DFT results

When substitutional palladium on the gallium site (Pd_Ga) in luzonite Ga0.75Al0.25As (P-43m, No. 215) (ordered phase of the alloy) is calculated with DD-RSH-CAM, the nearest-neighbour Pd–As distance, charge state +1 is 2.44 Å, the off-center displacement of Pd (charge state +1) is 0.01 Å, the nearest-neighbour Pd–As distance, charge state 0 is 2.40 Å, the off-center displacement of Pd (charge state 0) is 0.28 Å, the nearest-neighbour Pd–As distance, charge state -1 is 2.44 Å and the off-center displacement of Pd (charge state -1) is 0.18 Å.